With PET-OMat-S+D3(BJ) (machine-learned potential), we obtain for ZnCdBi4O12 in Pm, No. 6 (-1.6% biaxial strain in the (100) plane) an energy relative to the unstrained cell of 3.849 meV/atom and a mean in-plane stress, positive in tension of -2.750 GPa.